DFT results

| Formula | System | Theory | Remark | Result |
|---|---|---|---|---|
| an isolated pair of neutral B and Nb atoms | lowest electronic state found | scalar-relativistic r²SCAN | - | highest occupied orbital eigenvalue ε_H at 0.9 Å -2.90 eV; highest occupied orbital eigenvalue ε_H at 1 Å -2.98 eV; highest occupied orbital eigenvalue ε_H at 1.1 Å -4.10 eV; highest occupied orbital eigenvalue ε_H at 1.2 Å -4.05 eV; highest occupied orbital eigenvalue ε_H at 1.3 Å -3.99 eV; highest occupied orbital eigenvalue ε_H at 1.4 Å -3.90 eV |
| isolated system of one neutral gallium atom and one neutral bismuth atom | lowest-energy electronic state found | scalar-relativistic r²SCAN | - | highest occupied orbital eigenvalue ε_H at 0.8 Å -2.54 eV; highest occupied orbital eigenvalue ε_H at 0.9 Å -5.61 eV; highest occupied orbital eigenvalue ε_H at 1 Å -7.24 eV; highest occupied orbital eigenvalue ε_H at 1.1 Å -7.22 eV; highest occupied orbital eigenvalue ε_H at 1.2 Å -6.87 eV; highest occupied orbital eigenvalue ε_H at 1.3 Å -6.60 eV |
| an isolated pair of neutral P and Bi atoms | lowest electronic state found | scalar-relativistic r²SCAN | - | highest occupied orbital eigenvalue ε_H at 1.3 Å -4.34 eV; highest occupied orbital eigenvalue ε_H at 1.4 Å -4.70 eV; highest occupied orbital eigenvalue ε_H at 1.5 Å -5.07 eV; highest occupied orbital eigenvalue ε_H at 1.6 Å -5.41 eV; highest occupied orbital eigenvalue ε_H at 1.8 Å -5.97 eV; highest occupied orbital eigenvalue ε_H at 2 Å -6.34 eV |
| isolated system of one neutral chromium atom and one neutral lead atom | lowest-energy electronic state found | scalar-relativistic r²SCAN | - | highest occupied orbital eigenvalue ε_H at 0.7 Å -4.67 eV; highest occupied orbital eigenvalue ε_H at 0.8 Å -4.77 eV; highest occupied orbital eigenvalue ε_H at 0.9 Å -4.89 eV; highest occupied orbital eigenvalue ε_H at 1 Å -4.86 eV; highest occupied orbital eigenvalue ε_H at 1.1 Å -4.41 eV; highest occupied orbital eigenvalue ε_H at 1.2 Å -4.65 eV |
| an isolated pair of neutral Al and Se atoms | lowest electronic state found | scalar-relativistic r²SCAN | the basis may hold a barely bound electron too tightly | highest occupied orbital eigenvalue ε_H at 0.6 Å -0.99 eV |
| isolated system of one neutral bromine atom and one neutral palladium atom | lowest-energy electronic state found | scalar-relativistic r²SCAN | - | highest occupied orbital eigenvalue ε_H at 1.3 Å -5.52 eV; highest occupied orbital eigenvalue ε_H at 1.4 Å -5.42 eV; highest occupied orbital eigenvalue ε_H at 1.5 Å -5.40 eV; highest occupied orbital eigenvalue ε_H at 1.6 Å -5.41 eV; highest occupied orbital eigenvalue ε_H at 1.8 Å -5.50 eV; highest occupied orbital eigenvalue ε_H at 2 Å -5.63 eV |
| isolated system of one neutral aluminum atom and one neutral niobium atom | lowest-energy electronic state found | scalar-relativistic r²SCAN | - | highest occupied orbital eigenvalue ε_H at 0.2 Å -1.47 eV; highest occupied orbital eigenvalue ε_H at 0.25 Å -4.38 eV; highest occupied orbital eigenvalue ε_H at 0.3 Å -4.36 eV; highest occupied orbital eigenvalue ε_H at 0.35 Å -4.01 eV; highest occupied orbital eigenvalue ε_H at 0.4 Å -3.61 eV; highest occupied orbital eigenvalue ε_H at 0.45 Å -3.03 eV |
| isolated system of one neutral sulfur atom and one neutral mercury atom | lowest-energy electronic state found | scalar-relativistic r²SCAN | - | highest occupied orbital eigenvalue ε_H at 0.7 Å -2.82 eV; highest occupied orbital eigenvalue ε_H at 0.8 Å -5.60 eV; highest occupied orbital eigenvalue ε_H at 0.9 Å -7.32 eV; highest occupied orbital eigenvalue ε_H at 1 Å -6.95 eV; highest occupied orbital eigenvalue ε_H at 1.1 Å -6.61 eV; highest occupied orbital eigenvalue ε_H at 1.2 Å -6.40 eV |
| isolated system of one neutral krypton atom and one neutral xenon atom | lowest-energy electronic state found | scalar-relativistic r²SCAN | - | highest occupied orbital eigenvalue ε_H at 0.3 Å -4.48 eV; highest occupied orbital eigenvalue ε_H at 0.35 Å -3.37 eV; highest occupied orbital eigenvalue ε_H at 0.4 Å -3.18 eV; highest occupied orbital eigenvalue ε_H at 0.45 Å -3.60 eV; highest occupied orbital eigenvalue ε_H at 0.5 Å -4.02 eV; highest occupied orbital eigenvalue ε_H at 0.6 Å -3.47 eV |
| an isolated pair of neutral B and Cr atoms | lowest electronic state found | scalar-relativistic r²SCAN | - | highest occupied orbital eigenvalue ε_H at 1.4 Å -3.72 eV; highest occupied orbital eigenvalue ε_H at 1.5 Å -3.82 eV; highest occupied orbital eigenvalue ε_H at 1.6 Å -4.65 eV |
| an isolated pair of neutral He and Ge atoms | lowest electronic state found | scalar-relativistic r²SCAN | - | highest occupied orbital eigenvalue ε_H at 0.7 Å -5.84 eV; highest occupied orbital eigenvalue ε_H at 0.8 Å -5.60 eV; highest occupied orbital eigenvalue ε_H at 0.9 Å -5.42 eV; highest occupied orbital eigenvalue ε_H at 1 Å -5.26 eV; highest occupied orbital eigenvalue ε_H at 1.1 Å -5.11 eV; highest occupied orbital eigenvalue ε_H at 1.2 Å -4.98 eV |
| an isolated pair of neutral Mo and Pd atoms | lowest electronic state found | scalar-relativistic r²SCAN | - | highest occupied orbital eigenvalue ε_H at 0.7 Å -4.35 eV; highest occupied orbital eigenvalue ε_H at 0.8 Å -3.86 eV; highest occupied orbital eigenvalue ε_H at 0.9 Å -4.25 eV; highest occupied orbital eigenvalue ε_H at 1 Å -4.22 eV; highest occupied orbital eigenvalue ε_H at 1.1 Å -4.16 eV; highest occupied orbital eigenvalue ε_H at 1.2 Å -3.61 eV |
| isolated Ag⁰–Ag⁰ atom pair | lowest-energy electronic state found | scalar-relativistic r²SCAN | - | highest occupied orbital eigenvalue ε_H at 0.35 Å -3.85 eV; highest occupied orbital eigenvalue ε_H at 0.4 Å -5.24 eV; highest occupied orbital eigenvalue ε_H at 0.45 Å -5.48 eV; highest occupied orbital eigenvalue ε_H at 0.5 Å -5.32 eV; highest occupied orbital eigenvalue ε_H at 0.6 Å -5.20 eV; highest occupied orbital eigenvalue ε_H at 0.7 Å -5.64 eV |
| an isolated pair of neutral Ti and Au atoms | lowest electronic state found | scalar-relativistic r²SCAN | - | highest occupied orbital eigenvalue ε_H at 2.2 Å -3.96 eV |
| isolated Y⁰–Y⁰ atom pair | lowest-energy electronic state found | scalar-relativistic r²SCAN | - | highest occupied orbital eigenvalue ε_H at 0.3 Å -4.38 eV; highest occupied orbital eigenvalue ε_H at 0.35 Å -4.39 eV; highest occupied orbital eigenvalue ε_H at 0.4 Å -4.64 eV; highest occupied orbital eigenvalue ε_H at 0.45 Å -5.47 eV; highest occupied orbital eigenvalue ε_H at 0.5 Å -4.53 eV; highest occupied orbital eigenvalue ε_H at 0.6 Å -4.51 eV |
| isolated system of one neutral rubidium atom and one neutral tantalum atom | lowest-energy electronic state found | scalar-relativistic r²SCAN | - | highest occupied orbital eigenvalue ε_H at 0.8 Å -4.54 eV; highest occupied orbital eigenvalue ε_H at 0.9 Å -4.45 eV; highest occupied orbital eigenvalue ε_H at 1 Å -4.07 eV; highest occupied orbital eigenvalue ε_H at 1.1 Å -4.75 eV; highest occupied orbital eigenvalue ε_H at 1.2 Å -3.63 eV; highest occupied orbital eigenvalue ε_H at 1.3 Å -3.98 eV |
| isolated system of one neutral copper atom and one neutral arsenic atom | lowest-energy electronic state found | scalar-relativistic r²SCAN | - | highest occupied orbital eigenvalue ε_H at 2 Å -5.44 eV |
| isolated system of one neutral zirconium atom and one neutral mercury atom | lowest-energy electronic state found | scalar-relativistic r²SCAN | - | highest occupied orbital eigenvalue ε_H at 0.8 Å -3.71 eV; highest occupied orbital eigenvalue ε_H at 0.9 Å -3.60 eV; highest occupied orbital eigenvalue ε_H at 1 Å -2.65 eV; highest occupied orbital eigenvalue ε_H at 1.1 Å -2.91 eV; highest occupied orbital eigenvalue ε_H at 1.2 Å -3.14 eV; highest occupied orbital eigenvalue ε_H at 1.3 Å -3.27 eV |
| isolated system of one neutral magnesium atom and one neutral gold atom | lowest-energy electronic state found | scalar-relativistic r²SCAN | - | highest occupied orbital eigenvalue ε_H at 0.25 Å -2.83 eV; highest occupied orbital eigenvalue ε_H at 0.3 Å -3.18 eV; highest occupied orbital eigenvalue ε_H at 0.35 Å -3.89 eV; highest occupied orbital eigenvalue ε_H at 0.4 Å -4.81 eV; highest occupied orbital eigenvalue ε_H at 0.45 Å -5.34 eV; highest occupied orbital eigenvalue ε_H at 0.5 Å -5.96 eV |
| isolated system of one neutral calcium atom and one neutral titanium atom | lowest-energy electronic state found | scalar-relativistic r²SCAN | - | highest occupied orbital eigenvalue ε_H at 0.5 Å -6.78 eV; highest occupied orbital eigenvalue ε_H at 0.6 Å -7.62 eV; highest occupied orbital eigenvalue ε_H at 0.7 Å -6.40 eV; highest occupied orbital eigenvalue ε_H at 0.8 Å -4.89 eV; highest occupied orbital eigenvalue ε_H at 0.9 Å -4.97 eV; highest occupied orbital eigenvalue ε_H at 1 Å -4.07 eV |
| an isolated pair of neutral Co and Zn atoms | lowest electronic state found | scalar-relativistic r²SCAN | - | highest occupied orbital eigenvalue ε_H at 1.2 Å -3.81 eV; highest occupied orbital eigenvalue ε_H at 1.3 Å -3.27 eV; highest occupied orbital eigenvalue ε_H at 1.4 Å -3.99 eV; highest occupied orbital eigenvalue ε_H at 1.5 Å -4.05 eV; highest occupied orbital eigenvalue ε_H at 1.6 Å -4.11 eV; highest occupied orbital eigenvalue ε_H at 1.8 Å -4.22 eV |
| an isolated pair of neutral As and Sb atoms | lowest electronic state found | scalar-relativistic r²SCAN | - | highest occupied orbital eigenvalue ε_H at 1.3 Å -4.44 eV; highest occupied orbital eigenvalue ε_H at 1.4 Å -4.84 eV; highest occupied orbital eigenvalue ε_H at 1.5 Å -5.22 eV; highest occupied orbital eigenvalue ε_H at 1.6 Å -5.56 eV; highest occupied orbital eigenvalue ε_H at 1.8 Å -6.10 eV; highest occupied orbital eigenvalue ε_H at 2 Å -6.45 eV |
| isolated S⁰–S⁰ atom pair | lowest-energy electronic state found | scalar-relativistic r²SCAN | - | highest occupied orbital eigenvalue ε_H at 1.6 Å -5.26 eV; highest occupied orbital eigenvalue ε_H at 1.8 Å -5.91 eV |
| isolated system of one neutral niobium atom and one neutral iridium atom | lowest-energy electronic state found | scalar-relativistic r²SCAN | - | highest occupied orbital eigenvalue ε_H at 0.8 Å -4.39 eV; highest occupied orbital eigenvalue ε_H at 0.9 Å -4.15 eV; highest occupied orbital eigenvalue ε_H at 1 Å -4.05 eV; highest occupied orbital eigenvalue ε_H at 1.1 Å -3.98 eV; highest occupied orbital eigenvalue ε_H at 1.2 Å -3.83 eV; highest occupied orbital eigenvalue ε_H at 1.3 Å -3.36 eV |